Calculated properties

formula; space group; case; method; result
Y3Au2; Cmmm, no. 65; in the unit cell of Y3Cu2; DFT-LDA; density of electronic states g(E) within roughly 0.2 eV on either side of the Fermi level 0.988 states/eV per atom
Ti4IrRh; P4/mmm, no. 123; -; HSE; "density of electronic states g(E) within roughly 0.2 eV on either side of the Fermi level 0.313 states/eV per atom; G_Hill 111.5 GPa; E_Hill 280.5 GPa; single-crystal elastic constant C11 368.6 GPa; single-crystal elastic constant C12 109.0 GPa; single-crystal elastic constant C13 129.3 GPa"